Computed values

[HSE06 on r²SCAN geometries] amorphous InGaZnO4 of low density (5.53 g/cm³), O atom (bonded to 3 In; 2.70 Å from the defect) at an O vacancy (charge 0; the missing O was bonded to 3 In and 1 Ga; nearest metals In at 1.5 Å, Ga at 1.8 Å, In at 2.6 Å, In at 2.7 Å and Ga at 3.2 Å) (remark: such values missed their lab check; a learned potential made the glass; includes a lasting rearrangement of the glass): C_Q(¹⁷O) = 3.05 MHz